We ran DFT (r2SCAN) on U₃Co₂Ni₄ (space group #63) and found that its enthalpy of formation is -0.17 eV per atom. We ran DFT (r2SCAN) on Ti₃Tc₂Al (space group #123) and found that its enthalpy of formation is -0.58 eV per atom.